Computed values

antipolar Hf0.5Zr0.5O2 (Pbca, No. 61) with 3.12% N occupancy of the anion positions and 1.56% of the O positions unoccupied to compensate, epitaxially strained to the (111) plane of the polar phase at +2% biaxial strain, in its own lowest-energy orientation, single Hf16Zr16O61N2 SQS
functional: LDA
remark: not checked against measurements
shortest pseudocubic lattice parameter: 5.033 Å
b_pc (a_pc ≤ b_pc ≤ c_pc): 5.063 Å
largest of the three pseudocubic cell lengths: 5.229 Å

antipolar orthorhombic (Pbca) HfO2 with Sc on 6.25% of the cation sites and compensating vacancies on 1.56% of the O sites, clamped to the polar phase's (001) plane at +2% biaxial strain, in its own lowest orientation, one quasi-random Hf30Sc2O63 cell
functional: r²SCAN+rVV10
remark: not checked against measurements
shortest pseudocubic lattice parameter: 4.922 Å
b_pc (a_pc ≤ b_pc ≤ c_pc): 5.119 Å
largest of the three pseudocubic cell lengths: 5.329 Å

m-HfO2 (space group P21/c) with substitutional Y at 6.25% of cation sites and H at 3.12% of anion sites, fully relaxed, single Hf30Y2O62H2 SQS
functional: LDA
remark: not checked against measurements
shortest pseudocubic lattice parameter: 5.072 Å
b_pc (a_pc ≤ b_pc ≤ c_pc): 5.141 Å
largest of the three pseudocubic cell lengths: 5.237 Å

m-ZrO2 (space group P21/c) with substitutional Al at 3.12% of cation sites and Cl at 1.56% of anion sites, fully relaxed, single Zr31AlO63Cl SQS
functional: HSE06
remark: not checked against measurements
shortest pseudocubic lattice parameter: 5.156 Å
b_pc (a_pc ≤ b_pc ≤ c_pc): 5.181 Å
largest of the three pseudocubic cell lengths: 5.354 Å